DFT results

formula, system, method, remark, result
Sn on Zn's site near the interface of amorphous Al2O3 on amorphous InGaZn4O7, "1.4 Å into the amorphous InGaZn4O7 from interface 2, at a site bonded to 4 O", r2SCAN meta-GGA, one site in one model; one charge is only metastable; the glass itself may hold the carrier; includes a wider rearrangement of the stack; not converged with the cell's size; the same calculation in HSE06 missed its lab check, "E(+2/+1) − E_V, with E_V of amorphous InGaZn4O7 1.54 eV"
interstitial O near the a-HfO2/a-InGaZn4O7 interface, "2.4 Å into the amorphous HfO2 from interface 1, bonded to 3 Hf + 1 O at charge +2, bonded to 4 Hf at charge -2", HSE06 hybrid DFT, one site in one model; one charge is only metastable; includes a wider rearrangement of the stack; the defect moves or rebonds away from this site; not converged with the cell's size; this method missed its lab check, "E(0/-1) − E_V, with E_V of amorphous InGaZn4O7 2.95 eV; E_C − E_t (0/-1, a-InGaZn4O7) -0.48 eV; E(0/-1) − E_V, with E_V of amorphous HfO2 2.77 eV; E_C − E_t (0/-1, a-HfO2) 2.78 eV"